Formula, Space group, Method, Calculated direct band gap [eV]
Cs2BaCl4, I4/mmm, PBEsol+D3, 4.768
vacancy-ordered double perovskite HfCs₂Br₆, -, evGW0@r²SCAN, 6.118